Calculated properties

formula & case & theory & highest long-lived on-site d-electron moment in the paramagnetic (PM) phase [μB] & max. instantaneous d moment [μB] & ratio of the quasiparticle effective mass to the band mass \\
\hline
L12 VPd$_{3}$ & under uniaxial strain of +4.5% in the [001] direction & PBEsol+DMFT & 1.804 & 2.474 & 2.736 \\